Calculated properties

Compound  Case  Functional  Remark  Result
Ti_6 on clean rutile TiO2(110)  lowest-energy flat-lying configuration  r²SCAN+rVV10  depends on the slab's thickness; the flat form isn't level  shortest Ti-Ti distance within the cluster 2.56 Å; shortest distance to a surface O atom 1.81 Å; net Bader charge on the cluster 5.07 e; net Hirshfeld spin moment on the cluster 1.5 μB; adhesion energy against the free cluster frozen in this shape (positive if bound) 17.22 eV
Ti_6/ML-MoSe2 (ML = monolayer)  lowest-energy flat-lying configuration  r²SCAN+rVV10  -  shortest Ti-Ti distance within the cluster 2.99 Å; shortest distance to a surface Se atom 2.38 Å; net Bader charge on the cluster 5.02 e; net Hirshfeld spin moment on the cluster 4.7 μB; adhesion energy against the free cluster frozen in this shape (positive if bound) 9.60 eV